## trigonal cesium silver barium bromide (Cs$_{3}$Ag$_{2}$BaBr$_{9}$) (space group P-3m1)
r2SCAN+rVV10 results
plasma frequency ω$_{p}$: 1.01 eV
root-mean-square Fermi velocity: 2.15 ×10⁵ m/s
λ × ρ$_{0}$: 115 ×10⁻¹⁶ Ω m²
minimum plasma energy ħω_p: 0.81 eV
ħω_p (max): 1.10 eV
product of resistivity and electron mean free path along the most favourable axis: 104 ×10⁻¹⁶ Ω m²

## rhombohedral bismuth osmium oxide (Bi$_{6}$OsO$_{12}$) (space group R-3)
DFT-r2SCAN results
shortest Os–O bond length: 1.93 Å
shortest Bi–O bond length: 2.17 Å

## monoclinic sodium ruthenium oxide (Na$_{2}$RuO$_{4}$) (space group P2$_{1}$/c)
DFT-r2SCAN results
largest sphere-integrated spin magnetic moment: 0.82 Bohr magnetons
energy of the lowest competing magnetic order relative to the lowest altermagnetic order: -0.4 meV per magnetic atom

## tetragonal lanthanum gadolinium vanadium oxide (LaGdV$_{2}$O$_{8}$) (space group I-4m2)
DFT-r2SCAN results
effective valence band density of states (300 K): 7.3e+20 cm⁻³
separation of the two highest valence bands in the VBM spin channel: 0.00 eV
E$_{VBM}$ − E$_{VBM}$(opposite spin): 0.02 eV

## monoclinic C$_{7}$H$_{5}$Cl$_{2}$NO (space group Cc)
r2SCAN+rVV10 results
m$_{e}$* along b: 2.8 m0
conduction-band effective mass 2° off the bc-plane normal: 8.1 m0
electron m* at 2° relative to the c axis: 20 m0

## orthorhombic potassium silver calcium bromide (K$_{2}$AgCaBr$_{5}$) (space group Cmc2$_{1}$)
r2SCAN+rVV10 results
m*$_{DOS}$ (electrons): 0.37 m0
conduction band effective density of states N$_{c}$ at 300 K: 5.6e+18 cm⁻³
energy separation to the next conduction band: 0.64 eV
effective hole mass: 2.2 m0
valence band DOS mass: 3.0 m0
effective valence band density of states (300 K): 1.3e+20 cm⁻³

## Cs6UO6 (space group R-3)
DFT-HSE06 results
calculated direct gap E$_{g}$^dir: 3.93 eV
calculated E$_{gap}$ with SO coupling: 3.44 eV
calculated lowest direct energy gap with spin–orbit effects: 3.62 eV

## orthorhombic Fe-Ni-Pt compound Fe$_{2}$NiPt$_{3}$ (space group Cmmm)
DFT-r2SCAN results
V/N: 13.7 A^3/atom

## tetragonal Sr-Mg-Pd compound SrMg$_{2}$Pd$_{2}$ (space group I4/mmm)
DFT-r2SCAN results
ε$_{1}$ at 633 nm: -11
absorptive part ε$_{2}$ of the complex permittivity for 633 nm light: 8.3

## tetragonal Cs2USeBr5 (space group I4mm, tetragonal)
DFT-HSE06 results
calculated VBM–CBM gap: 2.30 eV

## fcc Th
DFT-r2SCAN results
average QTAIM charge of Th: 0.00 e

## monoclinic La-Ir-Pt-Ag compound La$_{4}$IrPtAg$_{2}$ (space group P2/m)
DFT-r2SCAN results
plasma frequency ω$_{p}$: 3.27 eV
root-mean-square Fermi velocity: 4.00 ×10⁵ m/s
λ × ρ$_{0}$: 20.9 ×10⁻¹⁶ Ω m²
minimum plasma energy ħω_p: 2.99 eV
ħω_p (max): 3.68 eV
product of resistivity and electron mean free path along the most favourable axis: 16.6 ×10⁻¹⁶ Ω m²

## monoclinic FLaMoO$_{4}$ (space group P2$_{1}$/c)
DFT-r2SCAN results
46 component of the elastic stiffness tensor in Voigt notation: 3.4 GPa

## triclinic H$_{2}$MoNpO$_{6}$ (space group P-1)
r2SCAN+U results
shortest O–H bond length: 0.97 Å
shortest Mo–O bond length: 1.83 Å
shortest Np–O bond length: 1.93 Å

## rhombohedral C$_{12}$H$_{24}$N$_{3}$O$_{12}$Sm (space group R3)
r2SCAN+rVV10 results
remark: 4f levels left out
hull distance: 89 meV/atom
calculated density: 2.09 g/cm³

## orthorhombic ClI$_{2}$Sb (space group Imm2)
r2SCAN+rVV10 results
m*$_{h}$,a: 0.55 m0
hole effective mass along b: 1.7 m0
c-axis hole effective mass: 1.7 m0